Calculated properties

DFT (PBEsol) gives ZnCu2O4 (space group I4_1/amd) a volume of 10.9 Å3/atom.
DFT (PBEsol) gives Cd4MgSe5 (space group I-4) an incompressibility of 51 GPa.
r2SCAN meta-GGA predicts that Zn7Ta (space group Fm-3m) (uniaxial ε_[111] = +3%, ε⊥ = 0) (remark: doubtful) has a strain energy Es of 7.117 meV per atom.
HSE12 gives cubic HfO2 a computed energy band gap of 5.93 eV. In the lab, HfO2 (phase not stated) shows a band gap of 5.68 eV (approximate value).
optB88-vdW predicts that Ni2GeS4 (space group Fd-3m) (under biaxial strain of -3% in the (001) plane) has a density of states within about 0.4 eV of the Fermi energy of 0.668 states/eV per atom.
HISS gives Al2Fe9Ge (space group P-3m1) a magnetization M of 2.08 μB per atom.
GW (G₀W₀@r2SCAN) predicts that BiAlCd2O6 (space group R3) has a computed direct gap Eg,dir of 1.981 eV.
vdW-DF-C09 gives Ag4TiTe4 (space group I-42m) (remark: doubtful: it includes the strain energy of another functional's geometry) an enthalpy of formation of -0.08 eV atom⁻¹.
DFT (PBEsol) predicts that Bi2ScHf3As2 (space group P3m1) has a C33 of 160.2 GPa, a C44 of 95.05 GPa, a Poisson's ratio νH in the Hill approximation of 0.279, an aggregate compressional wave velocity VP of 4.018 km s⁻¹, an isotropic aggregate VS of 2.224 km s⁻¹ and a ΘD (elastic) of 262.9 K.
TASK gives CoBa2F6 (space group I4/mmm) a computed energy band gap of 0.00 eV.
r2SCAN meta-GGA predicts that Cu7Nb (space group Fm-3m) (under biaxial strain of -0.8% in the (001) plane) (remark: doubtful) has a density of states within about 0.2 eV of the Fermi energy of 0.443 states/eV per atom and a maximum local spin moment of 1.030 μ_B.
r2SCAN meta-GGA predicts that HoFe3Zn2 (space group P6/mmm) has a volume of 15.4 Å3/atom.
LDA (VWN) predicts that TaAlPb2O6 (space group P4/mmm) has a direction-averaged hole mass mh (harmonic mean) of 0.461 mₑ.
SevenNet-0 (machine-learned potential) predicts that Pt4MnSc (space group F-43m) (remark: without LO-TO splitting) has a highest optical phonon frequency at Γ of 252 cm⁻¹.
HSE06+D3 gives HfSn2S2Se4 (space group Cm) (+0.8% uniaxial strain along [010]) a computed energy band gap of 1.26 eV.
v2-sregTM predicts that MnBaSb (space group P4/nmm) (remark: not the ground state) has a density of states within about 0.2 eV of the Fermi energy of 0.620 states/eV per atom, a near-EF spin polarization of -82.62 % and a maximum local spin moment of 3.737 μ_B.
r2SCAN meta-GGA predicts that GeSb2S4 (space group R3m) (under biaxial strain of -0.8% in the (0001) plane) has a computed direct gap Eg,dir of 0.202 eV.
rSCAN gives Be2Ge (space group Fm-3m) a volume of 12.9 Å3/atom.
GFN1-xTB (tight binding) predicts that Ge3Si6C5 (space group R3m) (under 1 GPa pressure) (remark: doubtful: it relaxed to a cell whose proportions differ from the given one's by over 8%) has a volume of 14.1 Å3/atom.
PET-OMat-S (machine-learned potential) predicts that Cu5NiMn (space group Cm) (remark: not the ground state) has an incompressibility of 122 GPa.
DFT-LDA predicts that PbPd7 (space group Fm-3m) has a lowest zone-center optical phonon frequency (negative if imaginary) of 80.63 cm⁻¹.
DFT-LDA predicts that Ga4Ti5Hf (space group P4/m) (remark: doubtful: it includes the strain energy of another functional's geometry) has an enthalpy of formation of -0.44 eV atom⁻¹.
r2SCAN+D3(BJ) predicts that Nb2Hf2S7Te (space group Pm) has a D_calc of 5.667 g/cm^3, a mean nearest-neighbour distance of 2.517 Å, a lattice constant a of 6.012 Å, a lattice parameter b of 3.463 Å, a unit cell dimension c of 12.59 Å and a lattice angle β of the conventional cell of 90.71 degrees.
HSE12s predicts that BiRu2BaP (space group I4mm) has a lowest zone-center optical phonon frequency (negative if imaginary) of 76.99 cm⁻¹.